{"formula": "tetragonal Cu4Ge", "sg": "P4/nbm, no. 125", "xc": "DFT-PBEsol", "compression modulus [GPa]": 132}
{"formula": "tetragonal Mg3RhCu2", "sg": "P4/mmm, no. 123", "xc": "DFT-PBEsol", "compression modulus [GPa]": 89}